Simulation summary

formula & system & theory & remark & transition level above valence band of SnO (+1/-1) [eV] & transition level above valence band of SnO (0/-1) [eV] \\
\hline
interstitial H near the interface of amorphous Al2O3 on SnO(001) & 4.9 Å into the amorphous Al2O3 from interface 2, bonded to 1 O at charge +1, bonded to 2 Al at charge -1 & HISS & one site in one model; one charge is only metastable; its depth differs with its charge; the same calculation in HSE06 missed its lab check & 0.46 & -0.93 \\